formula	space group	case	theory	remark	result	lab value
MgAl10O16	R3m	-	r²SCAN	-	lattice thermal conductivity along the most conductive direction at 300 K (BTE, r2SCAN) 26.04 W m-1 K-1; r2SCAN isotope effect P = (κ_pure − κ_nat)/κ_nat on the lattice thermal conductivity at 300 K 0.3 %	-
rock-salt aluminum nitride	-	-	r²SCAN	-	lattice thermal conductivity along the most conductive direction at 300 K (BTE, r2SCAN) 75.43 W m-1 K-1	-
Gd2O2Te	I4/mmm	temperature: 300	r²SCAN	without scattering by spins	lattice thermal conductivity along the most conductive direction at 300 K (BTE, r2SCAN) 6.51 W m-1 K-1; κL (avg., isotopically pure, 300 K, r2SCAN-BTE) 5.03 W m-1 K-1; a-axis lattice thermal conductivity at 300 K (r2SCAN, phonon BTE) 6.51 W m-1 K-1; r2SCAN lattice thermal conductivity κL in the b direction at 300 K from the phonon Boltzmann equation 6.51 W m-1 K-1; lattice thermal conductivity along [001] at 300 K obtained by solving the BTE with r2SCAN force constants 1.92 W m-1 K-1	-
KTlGa2Te3	C2/m	-	r2SCAN+rVV10	-	lattice thermal conductivity along the most conductive direction at 300 K (BTE, r2SCAN) 0.70 W m-1 K-1	-
KBaBiUO7	Ama2	-	r²SCAN	-	lattice thermal conductivity along the most conductive direction at 300 K (BTE, r2SCAN) 3.04 W m-1 K-1	-
CsNaSn2Sb2	P3m1	temperature: 300	r2SCAN+rVV10	-	lattice thermal conductivity along the most conductive direction at 300 K (BTE, r2SCAN) 1.05 W m-1 K-1; κL (avg., isotopically pure, 300 K, r2SCAN-BTE) 0.92 W m-1 K-1; Γ_4ph/Γ_total of heat-carrying phonons at 300 K (r2SCAN, BTE) 14.9 %; phonon MFP at 50% of cumulative κL at 300 K from the Boltzmann transport equation with r2SCAN 11.6 nm; a-axis lattice thermal conductivity at 300 K (r2SCAN, phonon BTE) 1.05 W m-1 K-1; r2SCAN lattice thermal conductivity κL in the b direction at 300 K from the phonon Boltzmann equation 1.05 W m-1 K-1	-
BeGeAs2	I-42d	temperature: 300	r2SCAN+rVV10	-	lattice thermal conductivity along the most conductive direction at 300 K (BTE, r2SCAN) 47.65 W m-1 K-1; κL (avg., isotopically pure, 300 K, r2SCAN-BTE) 49.71 W m-1 K-1; Γ_4ph/Γ_total of heat-carrying phonons at 300 K (r2SCAN, BTE) 6.1 %; phonon MFP at 50% of cumulative κL at 300 K from the Boltzmann transport equation with r2SCAN 389.2 nm; a-axis lattice thermal conductivity at 300 K (r2SCAN, phonon BTE) 47.65 W m-1 K-1; r2SCAN lattice thermal conductivity κL in the b direction at 300 K from the phonon Boltzmann equation 47.65 W m-1 K-1	-
beryllium aluminum oxide	Fd-3m	temperature: 300	r²SCAN	-	lattice thermal conductivity along the most conductive direction at 300 K (BTE, r2SCAN) 35.00 W m-1 K-1; κL (avg., isotopically pure, 300 K, r2SCAN-BTE) 35.17 W m-1 K-1; Γ_4ph/Γ_total of heat-carrying phonons at 300 K (r2SCAN, BTE) 4.0 %; phonon MFP at 50% of cumulative κL at 300 K from the Boltzmann transport equation with r2SCAN 48.2 nm; a-axis lattice thermal conductivity at 300 K (r2SCAN, phonon BTE) 35.00 W m-1 K-1; r2SCAN lattice thermal conductivity κL in the b direction at 300 K from the phonon Boltzmann equation 35.00 W m-1 K-1	BeAl2O4 (Pnma): thermal conductivity 23 W/(m K) (single crystal, undoped)
ordered MgSnAs0.5P1.5	C2	-	r2SCAN+rVV10	-	lattice thermal conductivity along the most conductive direction at 300 K (BTE, r2SCAN) 16.09 W m-1 K-1; increase in lattice thermal conductivity on isotopic purification at 300 K (dispersion-corrected r2SCAN) 3.7 %	-
Cu3GeO4	P2/m	temperature: 300	r²SCAN	without scattering by spins	lattice thermal conductivity along the most conductive direction at 300 K (BTE, r2SCAN) 16.79 W m-1 K-1; κL (avg., isotopically pure, 300 K, r2SCAN-BTE) 12.50 W m-1 K-1; a-axis lattice thermal conductivity at 300 K (r2SCAN, phonon BTE) 6.11 W m-1 K-1; r2SCAN lattice thermal conductivity κL in the b direction at 300 K from the phonon Boltzmann equation 13.63 W m-1 K-1; lattice thermal conductivity along [001] at 300 K obtained by solving the BTE with r2SCAN force constants 15.93 W m-1 K-1	-
Be2Ge2As3P	C2	-	r²SCAN	-	lattice thermal conductivity along the most conductive direction at 300 K (BTE, r2SCAN) 41.74 W m-1 K-1	-
Mn3GeO8	Cmmm	temperature: 300	r²SCAN	without scattering by spins	lattice thermal conductivity along the most conductive direction at 300 K (BTE, r2SCAN) 57.97 W m-1 K-1; κL (avg., isotopically pure, 300 K, r2SCAN-BTE) 44.33 W m-1 K-1; a-axis lattice thermal conductivity at 300 K (r2SCAN, phonon BTE) 34.52 W m-1 K-1; r2SCAN lattice thermal conductivity κL in the b direction at 300 K from the phonon Boltzmann equation 37.70 W m-1 K-1; lattice thermal conductivity along [001] at 300 K obtained by solving the BTE with r2SCAN force constants 57.97 W m-1 K-1	-
YCoC	P42/mmc	temperature: 300	r²SCAN	without scattering by electrons or spins; metallic, and in good metals electrons carry most of the heat; the lattice part leaves out scattering by electrons, so may be too high	lattice thermal conductivity along the most conductive direction at 300 K (BTE, r2SCAN) 46.19 W m-1 K-1; κL (avg., isotopically pure, 300 K, r2SCAN-BTE) 36.60 W m-1 K-1; a-axis lattice thermal conductivity at 300 K (r2SCAN, phonon BTE) 46.19 W m-1 K-1; r2SCAN lattice thermal conductivity κL in the b direction at 300 K from the phonon Boltzmann equation 46.19 W m-1 K-1; lattice thermal conductivity along [001] at 300 K obtained by solving the BTE with r2SCAN force constants 16.01 W m-1 K-1	-
SrPt4As6	C2/c	-	r²SCAN	-	lattice thermal conductivity along the most conductive direction at 300 K (BTE, r2SCAN) 10.07 W m-1 K-1	-
Na7BiMg2HgTeO12	C2	-	r²SCAN	-	lattice thermal conductivity along the most conductive direction at 300 K (BTE, r2SCAN) 2.05 W m-1 K-1	-
NaMgSb	P4/nmm	temperature: 300	r2SCAN+rVV10	-	lattice thermal conductivity along the most conductive direction at 300 K (BTE, r2SCAN) 3.23 W m-1 K-1; κL (avg., isotopically pure, 300 K, r2SCAN-BTE) 2.84 W m-1 K-1; Γ_4ph/Γ_total of heat-carrying phonons at 300 K (r2SCAN, BTE) 17.3 %; phonon MFP at 50% of cumulative κL at 300 K from the Boltzmann transport equation with r2SCAN 20.8 nm; a-axis lattice thermal conductivity at 300 K (r2SCAN, phonon BTE) 3.23 W m-1 K-1; r2SCAN lattice thermal conductivity κL in the b direction at 300 K from the phonon Boltzmann equation 3.23 W m-1 K-1	-
Ru2TaIn	Fm-3m	temperature: 300, grain: 20	r2SCAN+rVV10	without scattering by electrons	lattice thermal conductivity along the most conductive direction at 300 K (BTE, r2SCAN) 24.19 W m-1 K-1; κL (avg., isotopically pure, 300 K, r2SCAN-BTE) 26.11 W m-1 K-1; a-axis lattice thermal conductivity at 300 K (r2SCAN, phonon BTE) 24.19 W m-1 K-1; r2SCAN lattice thermal conductivity κL in the b direction at 300 K from the phonon Boltzmann equation 24.19 W m-1 K-1; lattice thermal conductivity along [001] at 300 K obtained by solving the BTE with r2SCAN force constants 24.19 W m-1 K-1	-
CuAu3Ga3AlTe8	P-4	temperature: 300	r2SCAN+rVV10	-	lattice thermal conductivity along the most conductive direction at 300 K (BTE, r2SCAN) 0.47 W m-1 K-1; κL (avg., isotopically pure, 300 K, r2SCAN-BTE) 0.46 W m-1 K-1; Γ_4ph/Γ_total of heat-carrying phonons at 300 K (r2SCAN, BTE) 31.2 %; phonon MFP at 50% of cumulative κL at 300 K from the Boltzmann transport equation with r2SCAN 5.6 nm; a-axis lattice thermal conductivity at 300 K (r2SCAN, phonon BTE) 0.47 W m-1 K-1; r2SCAN lattice thermal conductivity κL in the b direction at 300 K from the phonon Boltzmann equation 0.47 W m-1 K-1	-
ordered PbSn0.5Ge0.5Te2	Cm	temperature: 300	r2SCAN+rVV10	-	lattice thermal conductivity along the most conductive direction at 300 K (BTE, r2SCAN) 0.93 W m-1 K-1; κL (avg., isotopically pure, 300 K, r2SCAN-BTE) 0.79 W m-1 K-1; Γ_4ph/Γ_total of heat-carrying phonons at 300 K (r2SCAN, BTE) 14.0 %; phonon MFP at 50% of cumulative κL at 300 K from the Boltzmann transport equation with r2SCAN 6.7 nm; a-axis lattice thermal conductivity at 300 K (r2SCAN, phonon BTE) 0.62 W m-1 K-1; r2SCAN lattice thermal conductivity κL in the b direction at 300 K from the phonon Boltzmann equation 0.93 W m-1 K-1	-
Cs5GeSb2As	Pnma	temperature: 300	r²SCAN	-	lattice thermal conductivity along the most conductive direction at 300 K (BTE, r2SCAN) 0.35 W m-1 K-1; κL (avg., isotopically pure, 300 K, r2SCAN-BTE) 0.27 W m-1 K-1; Γ_4ph/Γ_total of heat-carrying phonons at 300 K (r2SCAN, BTE) 13.4 %; phonon MFP at 50% of cumulative κL at 300 K from the Boltzmann transport equation with r2SCAN 8.1 nm; a-axis lattice thermal conductivity at 300 K (r2SCAN, phonon BTE) 0.23 W m-1 K-1; r2SCAN lattice thermal conductivity κL in the b direction at 300 K from the phonon Boltzmann equation 0.35 W m-1 K-1	-
Y9HgTaMo5O32	P2	temperature: 300	r²SCAN	-	lattice thermal conductivity along the most conductive direction at 300 K (BTE, r2SCAN) 1.84 W m-1 K-1; κL (avg., isotopically pure, 300 K, r2SCAN-BTE) 1.51 W m-1 K-1; Γ_4ph/Γ_total of heat-carrying phonons at 300 K (r2SCAN, BTE) 11.8 %; phonon MFP at 50% of cumulative κL at 300 K from the Boltzmann transport equation with r2SCAN 9.0 nm; a-axis lattice thermal conductivity at 300 K (r2SCAN, phonon BTE) 1.58 W m-1 K-1; r2SCAN lattice thermal conductivity κL in the b direction at 300 K from the phonon Boltzmann equation 1.24 W m-1 K-1	-
Cu2CdGeTeS3	Cm	-	r²SCAN	-	lattice thermal conductivity along the most conductive direction at 300 K (BTE, r2SCAN) 3.94 W m-1 K-1	-
mercuric sulfide	C2/c	temperature: 300	r2SCAN+rVV10	-	lattice thermal conductivity along the most conductive direction at 300 K (BTE, r2SCAN) 2.67 W m-1 K-1; κL (avg., isotopically pure, 300 K, r2SCAN-BTE) 1.45 W m-1 K-1; Γ_4ph/Γ_total of heat-carrying phonons at 300 K (r2SCAN, BTE) 33.3 %; phonon MFP at 50% of cumulative κL at 300 K from the Boltzmann transport equation with r2SCAN 4.8 nm; a-axis lattice thermal conductivity at 300 K (r2SCAN, phonon BTE) 1.08 W m-1 K-1; r2SCAN lattice thermal conductivity κL in the b direction at 300 K from the phonon Boltzmann equation 0.94 W m-1 K-1	-
Ge2SiO6	P42/mnm	temperature: 300, grain: 20	r²SCAN	-	lattice thermal conductivity along the most conductive direction at 300 K (BTE, r2SCAN) 42.39 W m-1 K-1; κL (avg., isotopically pure, 300 K, r2SCAN-BTE) 38.16 W m-1 K-1; Γ_4ph/Γ_total of heat-carrying phonons at 300 K (r2SCAN, BTE) 1.8 %; phonon MFP at 50% of cumulative κL at 300 K from the Boltzmann transport equation with r2SCAN 89.8 nm; a-axis lattice thermal conductivity at 300 K (r2SCAN, phonon BTE) 33.47 W m-1 K-1; r2SCAN lattice thermal conductivity κL in the b direction at 300 K from the phonon Boltzmann equation 33.47 W m-1 K-1	-